Computed values

With r2SCAN+rVV10, we obtain for MgInAlTe4 in I-4 a shear modulus of 16 GPa and a Young's modulus of 41 GPa.